DFT results

At the DFT-r2SCAN level, tetragonal mercury beryllium telluride (HgBe<sub>4</sub>Te<sub>5</sub>) (I-4, No. 82) shows a ρ<sub>calc</sub> of 5.859 g/cm3, a mean nearest-neighbour (NN) spacing of 2.491 Å, an a-axis lattice constant of 9.202 Å, a length of lattice vector c of 5.854 Å and a Be-site bond length averaged over the 4 nearest neighbours of 2.467 Å.

According to PET-OMAD-S (machine-learned potential), orthorhombic PbGeSTe (Pmmn, No. 59) has a lowest zone-centre optic mode frequency (negative when imaginary) of -58.66 cm-1.